Simulation summary

At the DFT (r2SCAN) level, the (100) surface of alpha-LaS2 (P21/c) (ending in S over La) shows a tensile surface stress averaged over directions of 2.0 N/m.
At the r²SCAN+rVV10 level, AgRb₂As₃Se₆ (#14) shows an energy of formation of -0.54 eV per atom.